Calculated properties

| Formula | Case | Functional | Remark | Result |
|---|---|---|---|---|
| otherwise H-covered Ge(001)-2×1 | reaction Br* + H* → HBr(g) (recombinative desorption) at facing atoms of two dimer rows (Ge-Br and Ge-H), 2.56 nm² cell | r2SCAN+rVV10 | - | zero-point vibrational energy correction to the barrier height -0.07 eV |
| fivefold site on the (01-12) surface of GaF3 | ligand transfer F* + SiCl4 → Cl* + SiFCl3, which hands Cl to a top Ga atom (originally bonded to 5 F; already with 2 Cl in place of as many F), 2.01 nm^2 surface supercell | r2SCAN+rVV10 | other bonds change too | zero-point correction to the activation barrier (from an intermediate) 0.00 eV; ZPE correction to the transition-state energy (vs. separated reactants) 0.01 eV |
| hydroxylated (101) face of α-cristobalite (SiO2) bearing 4.9 Q³ silanols per nm² | etch step (*O)3Si(NH2) + HCl(g) → (*O)3SiCl + NH3(g) (HCl replacing NH2), supercell cross-section 1.63 nm² | r2SCAN+rVV10 | the saddle covers only a later part of the step | barrier ZPE correction (referenced to the adsorbed initial state) -0.01 eV |
| hydrogen-terminated silicon (110) with one Si-H bond per top-layer atom | etch step (*Si)(*SiH)2Si• + SF4(g) → (*Si)(*SiH)2SiF + SF3(g) (the dangling bond taking F from SF4), supercell cross-section 1.25 nm² | r2SCAN+rVV10 | - | barrier ZPE correction (referenced to the adsorbed initial state) -0.04 eV; zero-point energy correction to the TS energy with respect to the isolated reactants -0.03 eV; ΔE_ZPE of adsorption into the pre-reaction state 0.01 eV |
| clean NiO(100) surface | ligand transfer O* + SOCl2 → O-SOCl* + Cl*, which hands Cl to a top Ni atom (originally bonded to 5 O), 1.38 nm^2 surface supercell | r2SCAN+rVV10 | a surface atom is also pulled from its site; the saddle covers only a later part of the step; the saddle may be that of another motion | ZPE correction to E_a (from the adsorbed state) 0.00 eV |
| hydroxylated hexagonal La2O3(0001) surface with 10.0 OH/nm² | reaction O-AlMe2* + H2O → O-AlMe(OH)* + CH4 (co-reactant's ligand exchange; following O-H* + AlMe3 → O-AlMe2* + CH4; the grafted Al is bonded to one O and one OH of the surface), periodic surface cell, 1.20 nm² | r2SCAN+rVV10 | - | zero-point vibrational contribution to the activation energy out of the adsorbed precursor state -0.10 eV; ZPE correction to the transition state energy, referenced to the separated reactants 0.01 eV; ZPE(adsorbed state before reaction) − ZPE(separated reactants) 0.11 eV; zero-point energy correction to the reaction energy from the separated reactants to the separated products 0.03 eV |
| 4H-SiC(0001), otherwise H-terminated | reaction PH3(g) → PH2* + H* (dissociative adsorption) at two neighbouring top atoms (bare Si and bare Si), periodic surface cell, 0.98 nm² | r2SCAN+rVV10 | - | zero-point vibrational contribution to the activation energy out of the adsorbed precursor state -0.04 eV |
| hydroxylated wurtzite ZnO(0001) with 5.6 bridging OH/nm² | reaction O-Sn(iPr)(NMe2)2* + H2O → O-Sn(iPr)(NMe2)(OH)* + HNMe2 (co-reactant's ligand exchange; following O-H* + Sn(iPr)(NMe2)3 → O-Sn(iPr)(NMe2)2* + HNMe2; the grafted Sn is bonded to one O and one OH of the surface), periodic surface cell, 1.08 nm² | r2SCAN+rVV10 | the polar slab has an unscreened field | zero-point vibrational contribution to the activation energy out of the adsorbed precursor state -0.11 eV; ZPE correction to the transition state energy, referenced to the separated reactants 0.02 eV; ZPE(adsorbed state before reaction) − ZPE(separated reactants) 0.13 eV; zero-point energy correction to the reaction energy from the separated reactants to the separated products 0.12 eV |
| β-Si3N4(0001) terminated with 6.0 NH2 and 6.0 NH groups per nm² | reaction Al-N-H* + TiCl4 → Al-N-TiCl3* + HCl (next cycle's ligand exchange; following N-H* + AlMe3 → N-AlMe2* + CH4 and then N-AlMe2* + NH3 → N-AlMe(NH2)* + CH4 and then N-AlMe(NH2)* + NH3 → N-Al(NH2)2* + CH4; the grafted Al is bonded to one N and two NH2 of the surface), slab area 1.50 nm² per cell | r2SCAN+rVV10 | - | ZPVE correction to ΔE‡ referenced to the adsorbed reactants -0.01 eV; ZPE correction to the TS energy (relative to separated reactants) 0.05 eV; change in zero-point energy upon adsorption, before any reaction 0.06 eV; zero-point energy correction to the reaction energy (separated reactants to separated products) -0.14 eV |
| InAs(110) surface without adsorbates | reaction SbH3(g) → SbH2* + H* (dissociative adsorption; SbH2 goes to the In atom and H to the As atom) at two bonded surface atoms (bare In and bare As), periodic surface cell, 1.57 nm² | r2SCAN+rVV10 | - | zero-point vibrational contribution to the activation energy out of the adsorbed precursor state -0.09 eV; ZPE correction to the transition state energy, referenced to the separated reactants -0.05 eV; ZPE(adsorbed state before reaction) − ZPE(separated reactants) 0.04 eV; ΔE_ZPE of the product state, referenced to the separated reactants 0.05 eV |
| hydroxylated Al2O3(0001) of the α phase, with 15.3 bridging OH groups per nm² | reaction O-H* + GeF4 → O-GeF3* + HF (first ligand exchange), slab area 1.37 nm² per cell | r2SCAN+rVV10 | - | zero-point correction to the activation barrier (from an intermediate) -0.04 eV; ZPE correction to the TS energy (relative to separated reactants) 0.00 eV; change in zero-point energy upon adsorption, before any reaction 0.02 eV; zero-point energy correction to the reaction energy (separated reactants to separated products) -0.08 eV |
| fluorinated monoclinic ZrO2(-111), with 18.0 F per nm² | ligand transfer F* + Zn(C2H5)2 → C2H5* + ZnF(C2H5), which hands C2H5 to a top Zr atom (originally bonded to 5 F and 3 O), 1.33 nm² cell | r2SCAN+rVV10 | the starting site has a lower form; the surface is metastable, as it has a lower form | ZPE correction to E_a (from the adsorbed state) 0.01 eV; ZPE correction to the transition-state energy (vs. separated reactants) 0.04 eV; ZPE correction to E_ads before reaction 0.03 eV; zero-point energy correction to the reaction energy, from separated reactants to separated products 0.01 eV |
| otherwise H-covered Ge(001) with a (2×1) reconstruction | reaction Si2H6(g) → SiH3* + SiH3* (dissociative adsorption; SiH3 goes to the Ge atom and SiH3 to the Sn atom) at neighbouring atoms of two dimers in one row (bare Ge and bare Sn), periodic surface cell, 2.56 nm² | r2SCAN+rVV10 | - | zero-point vibrational contribution to the activation energy out of the adsorbed precursor state 0.01 eV; ZPE correction to the transition state energy, referenced to the separated reactants 0.03 eV; ZPE(adsorbed state before reaction) − ZPE(separated reactants) 0.02 eV; ΔE_ZPE of the product state, referenced to the separated reactants 0.04 eV |
| clean Pt(111) | reaction AlCl3 → AlCl2* + Cl* (dissociative adsorption), periodic surface cell, 1.07 nm² | r2SCAN+rVV10 | its electronic state is in doubt | zero-point vibrational contribution to the activation energy out of the adsorbed precursor state -0.02 eV; ZPE correction to the transition state energy, referenced to the separated reactants 0.00 eV; ZPE(adsorbed state before reaction) − ZPE(separated reactants) 0.01 eV; ΔE_ZPE of the product state, referenced to the separated reactants 0.01 eV |
| clean ZrN(100) surface | etch step CHF3(g) → CHF2 (on 2 Zr) + F (on 1 Zr) (CHF3 breaking its C-F bond), 1.36 nm^2 surface supercell | r2SCAN+rVV10 | its electronic state is in doubt | ZPE correction to E_a (from the adsorbed state) -0.10 eV; ZPE correction to the transition-state energy (vs. separated reactants) -0.08 eV; ZPE correction to E_ads before reaction 0.02 eV; zero-point contribution to the reaction energy, referenced to the separated reactants and taken to the product -0.07 eV |
| TiN(100) clean surface | reaction SiH3(NiPr2) → SiH3* + NiPr2* (dissociative adsorption), periodic surface cell, 1.16 nm² | r2SCAN+rVV10 | its electronic state is in doubt | zero-point vibrational contribution to the activation energy out of the adsorbed precursor state -0.08 eV; ZPE correction to the transition state energy, referenced to the separated reactants -0.02 eV; ZPE(adsorbed state before reaction) − ZPE(separated reactants) 0.06 eV; ΔE_ZPE of the product state, referenced to the separated reactants -0.02 eV |
| clean (110)-oriented GaP surface | reaction GeH4(g) → GeH3* + H* (dissociative adsorption; GeH3 goes to the Ga atom and H to the P atom) at two bonded surface atoms (bare Ga and bare P), slab area 1.25 nm² per cell | r2SCAN+rVV10 | - | ZPVE correction to ΔE‡ referenced to the adsorbed reactants -0.09 eV; ZPE correction to the TS energy (relative to separated reactants) -0.06 eV; change in zero-point energy upon adsorption, before any reaction 0.03 eV; zero-point correction to the energy of reaction, from isolated reactants to the product 0.03 eV |
| pristine GaSb(110) | etch step CH2F2(g) → CH2F (on 1 Sb) + F (on 1 Ga) (CH2F2 breaking its C-F bond), supercell cross-section 1.58 nm² | r2SCAN+rVV10 | - | barrier ZPE correction (referenced to the adsorbed initial state) -0.06 eV; zero-point energy correction to the TS energy with respect to the isolated reactants -0.04 eV; ΔE_ZPE of adsorption into the pre-reaction state 0.02 eV; vibrational zero-point correction to the product energy with respect to the infinitely separated reactants -0.05 eV |
| Ru(10-10) with 1.1 Cl per nm² on its terrace | etch step *RuOCl2 + *Cl → RuOCl3(g) (the Ru is an adatom, and takes Cl from the terrace), 0.92 nm² cell | r2SCAN+rVV10 | r2SCAN+rVV10's magnetism here may be an artefact | ΔE_ZPE for the activation barrier -0.01 eV |
| pristine α-MoO3(010) | ligand transfer O* + WOF4 → O-WOF3* + F*, which hands F to a top Mo atom (originally bonded to 6 O), 1.29 nm^2 surface supercell | r2SCAN+rVV10 | the slab may be too thin | ZPE correction to E_a (from the adsorbed state) 0.01 eV; ZPE correction to the transition-state energy (vs. separated reactants) 0.03 eV; ZPE correction to E_ads before reaction 0.03 eV; zero-point contribution to the reaction energy, referenced to the separated reactants and taken to the product 0.04 eV |
| H/Si/Ge(001)-2×1 with one Si layer at the top | reaction H* + H* → H2(g) (recombinative desorption) at neighbouring atoms of two dimers in one row (Si-H and Si-H), periodic surface cell, 2.56 nm² | r2SCAN+rVV10 | - | zero-point vibrational energy correction to the barrier height -0.10 eV; zero-point energy correction to the reaction energy to the separated products -0.15 eV |